| formula | symmetry | case | functional | remark | result | observed |
|---|---|---|---|---|---|---|
| HfTaNb2C4 | Cmmm | - | PBEsol | - | ΔH_f -0.76 eV atom⁻¹ | - |
| ordered GaP0.2As0.2Sb0.6 | Imm2 | - | r²SCAN | - | average volume per atom 25.7 A^3/atom | - |
| ZrAg5O3 | P31m | - | vdW-DF | - | ΔH_f -0.95 eV atom⁻¹ | - |
| fluorite calcium difluoride | - | - | AFQMC | - | bulk modulus B 87 GPa | bulk modulus = 82.71 GPa (single crystal) |
| KInO2 | P63/mmc | biaxial ε_∥ = +1%, (11-20) plane | r²SCAN | - | E(ε) − E(0) 1.716 meV atom⁻¹; mean in-plane stress (negative in compression) 1.875 GPa | - |
| K2ZnSiS4 | I-4 | - | PBEsol | - | average volume per atom 23.9 A^3/atom | - |
| Ba2TeO | P4/mmm | - | OFR2 | doubtful: the cell and its end members may not have kept one structure | formation energy referenced to the Fm-3m phases of BaO and BaTe 538.9 meV atom⁻¹ | - |
| HfZr2PbO8 | I-42m | - | HSE06 | doubtful: it includes the strain energy of another functional's geometry | formation energy referenced to the I-42m phases of Zr3PbO8 and Hf3PbO8 -1.498 meV atom⁻¹ | - |
| cubic perovskite calcium metastannate | Pm-3m | - | PET-MAD-S 1.6 (machine-learned potential) | without LO-TO splitting | ω_max(Γ) 753 cm^-1 | - |
| TiIrCoIn | F-43m | lattice parameters set to ScIrCoIn values | PBEsol | without LO-TO splitting | ω_max(Γ) 196 cm^-1 | - |
| PbGe2 | P-3m1 | - | AM05 | - | ΔH_f 0.22 eV atom⁻¹ | - |
| TiTaPtAl5 | Pmm2 | - | PBEsol | - | ΔH_f -0.48 eV atom⁻¹ | - |